## orthorhombic Mg$_{6}$Ir in Cmcm, orthorhombic
r2SCAN results
lattice constant a: 8.383 Å
lattice constant b: 7.383 Å
lattice constant c: 9.138 Å